Within r2SCAN meta-GGA, the (10-10) surface of Sc4SbS3 (space group P63/mmc) (ending in Sc2SbS2 over Sc4S2) is found to have an outward relaxation of surface Sc atoms relative to the slab center of -0.41 angstrom, an outward relaxation of surface Sb atoms relative to the slab center of 0.33 angstrom and an outward relaxation of surface S atoms relative to the slab center of -0.01 angstrom. Within r2SCAN+U, the (123̄2) Cr1 F6 In3 surface (space group R3̄, No. 148) (terminated by In over F (out of InF₂), F, InF (out of InF₂), 2 F and F) is found to have an outward relaxation of surface In atoms relative to the slab center of -0.24 angstrom. The (110) surface of Hf2ZrN (space group Cmmm) (ending in half a plane of Zr over Hf) was studied in r2SCAN meta-GGA, where its outward relaxation of surface Zr atoms relative to the slab center equals -0.31 angstrom. Within r2SCAN+rVV10, the (100) Ca2 S5 Sb2 surface (space group P2₁/c, No. 14) (terminated by S over Ca) is found to have an outward relaxation of surface S atoms relative to the slab center of -0.05 angstrom. Within r2SCAN meta-GGA, the (001) B4 Ru4 Y1 surface (space group I4₁/acd, No. 142) (terminated by 2 B over 2 Ru) is found to have an outward relaxation of surface B atoms relative to the slab center of -0.10 angstrom. Within r2SCAN meta-GGA, the (010) Ba4 Ga2 O7 surface (space group P2₁/c, No. 14) (terminated by Ba over Ba₂O) is found to have an outward relaxation of surface Ba atoms relative to the slab center of -0.18 angstrom. the (010) magnesium gallium sulfide surface (space group C2/c, No. 15) (terminated by MgGa₂S₄ over 2 S) was studied in r2SCAN meta-GGA, where its outward relaxation of surface Mg atoms relative to the slab center equals -0.35 angstrom and its outward relaxation of surface Ga atoms relative to the slab center equals -0.38 angstrom. the (100) Au3 La3 Sb4 surface (space group I4̄3d, No. 220) (terminated by half a layer of La₂Au₂ over 2 Sb) was studied in r2SCAN+rVV10, where its outward relaxation of surface La atoms relative to the slab center equals -0.40 angstrom and its outward relaxation of surface Au atoms relative to the slab center equals -0.60 angstrom. the (100) F6 La1 Sc1 surface (space group Fm3̄m, No. 225) (terminated by F over LaScF₄) was studied in r2SCAN meta-GGA, where its outward relaxation of surface F atoms relative to the slab center equals -0.05 angstrom. Within r2SCAN meta-GGA, the (001) Ba2 Bi1 La1 O6 surface (space group C2/m, No. 12) (terminated by half a layer of La over O) is found to have an outward relaxation of surface La atoms relative to the slab center of -0.18 angstrom. the (100) Ba1 Ga2 Ir1 Zn1 surface (space group P4/mmm, No. 123) (terminated by half a layer of BaGa over IrZnGa) was studied in r2SCAN meta-GGA, where its outward relaxation of surface Ba atoms relative to the slab center equals 0.01 angstrom and its outward relaxation of surface Ga atoms relative to the slab center equals 0.01 angstrom. The (001) surface of Ba2SrPt (space group Pnna) (ending in half a plane of Sr over Pt) was studied in r2SCAN meta-GGA, where its outward relaxation of surface Sr atoms relative to the slab center equals -0.09 angstrom. Within r2SCAN meta-GGA, the (111) Yb₂MgS₄ thiospinel surface (terminated by half a layer of Yb over Mg) is found to have an outward relaxation of surface Yb atoms relative to the slab center of -0.15 angstrom. Within r2SCAN meta-GGA, the (011̄2) cadmium carbodiimide surface (space group R3̄m, No. 166) (terminated by N over CdC) is found to have an outward relaxation of surface N atoms relative to the slab center of -0.13 angstrom. Within r2SCAN meta-GGA, the (101) Pd2 Ta3 surface (space group I4/mmm, No. 139) (terminated by half a layer of Ta over Pd, Ta and Ta) is found to have an outward relaxation of surface Ta atoms relative to the slab center of -0.21 angstrom. the (110) anti-Ruddlesden-Popper Sr₄P₂O surface (space group I4/mmm, No. 139) (terminated by half a layer of Sr over Sr₂P₂O) was studied in r2SCAN+rVV10, where its outward relaxation of surface Sr atoms relative to the slab center equals -0.31 angstrom. the (100) Ba1 Pd1 Si1 surface (space group P2₁3, No. 198) (terminated by Pd over Ba) was studied in r2SCAN meta-GGA, where its outward relaxation of surface Pd atoms relative to the slab center equals -0.23 angstrom. Within r2SCAN meta-GGA, the (32̄1̄2) B6 O18 Rh1 Sr6 Y1 surface (space group R3̄, No. 148) (terminated by O over O, O and O) is found to have an outward relaxation of surface O atoms relative to the slab center of -2.00 angstrom. Within r2SCAN meta-GGA, the (101̄1) D019 WCo₃ surface (space group P6₃/mmc, No. 194) (terminated by WCo over 2 Co) is found to have an outward relaxation of surface W atoms relative to the slab center of -0.28 angstrom and an outward relaxation of surface Co atoms relative to the slab center of -0.10 angstrom. the (100) Ga1 Hf2 Sb3 surface (space group P4̄m2, No. 115) (terminated by half a layer of HfSb₂ over HfGaSb) was studied in r2SCAN meta-GGA, where its outward relaxation of surface Hf atoms relative to the slab center equals -0.28 angstrom. the (101̄) C6 Mo1 Ti5 surface (space group C2/m, No. 12) (terminated by C6 Mo1 Ti5 over C6 Mo1 Ti5) was studied in r2SCAN meta-GGA, where its outward relaxation of surface C atoms relative to the slab center equals 0.02 angstrom, its outward relaxation of surface Ti atoms relative to the slab center equals -0.09 angstrom and its outward relaxation of surface Mo atoms relative to the slab center equals -0.18 angstrom. the (010) Co8 Pt3 surface (space group C2/m, No. 12) (terminated by Co8 Pt3 over Co8 Pt3) was studied in r2SCAN meta-GGA, where its outward relaxation of surface Co atoms relative to the slab center equals -0.07 angstrom and its outward relaxation of surface Pt atoms relative to the slab center equals 0.02 angstrom. Within r2SCAN meta-GGA, the (011) Cl1 O4 Sr2 V1 surface (space group Pbcm, No. 57) (terminated by O over Cl) is found to have an outward relaxation of surface O atoms relative to the slab center of -0.02 angstrom. the (101̄1) Ag2 Y1 Zn3 surface (space group P6/mmm, No. 191) (terminated by half a layer of Zn over Ag) was studied in r2SCAN meta-GGA, where its outward relaxation of surface Zn atoms relative to the slab center equals -0.19 angstrom.